Computed values

With optB88-vdW, we obtain for Cd4SSe2Te in P4mm a formation energy of -0.48 eV per atom.

Calculations on MoIr in Pm-3m with r2SCAN yield a formation energy of 0.35 eV per atom.

Calculations on Mg4GeSiO8 in P3m1 with r2SCAN yield a formation energy of -2.80 eV per atom.

With MACE-MPA-0 (machine-learned potential), we obtain for Ga2TaNbN4 in P3m1 (P3m1 order with 10% unlike pairs) a formation energy of -0.50 eV per atom.

With PBE, we obtain for Cr3SiO8 in Pmmm a formation energy of -2.04 eV per atom.

Calculations on YScO3 in R-3c with WC yield a formation energy of -3.68 eV per atom.

Calculations on AlB5N6 in P3m1 with LDA (remark: doubtful: it includes the strain energy of another functional's geometry) yield a formation energy of -1.14 eV per atom.

With PBEsol, we obtain for Sn2GeSi3P8 in Pm a formation energy of 0.04 eV per atom.

Calculations on NbMo3Te8 in P-6m2 with vdW-DF-cx (remark: doubtful: it includes the strain energy of another functional's geometry) yield a formation energy of -0.30 eV per atom.

With PBE, we obtain for InC6 in P6/mmm a formation energy of 0.04 eV per atom.

Calculations on Tb4Co4Ge7 in I4/mmm with PBE yield a formation energy of -0.58 eV per atom.

Calculations on Pb2ZrNbO6 in Pmm2 with optB88-vdW yield a formation energy of -2.55 eV per atom.